First-principles data

| crystal | symmetry | system | theory | Seebeck coefficient (1e+18 cm⁻³ doping, 600 K) [uV/K] | Seebeck coefficient (1e+19 cm⁻³ doping, 600 K) [uV/K] | Seebeck coefficient (1e+20 cm⁻³ doping, 600 K) [uV/K] | Seebeck coefficient (1e+21 cm⁻³ doping, 600 K) [uV/K] |
|---|---|---|---|---|---|---|---|
| As4Ni2Pd2Ti2Zr | Pm | holes | HSE06 + spin-orbit coupling | -1 | 0 | 11 | 46 |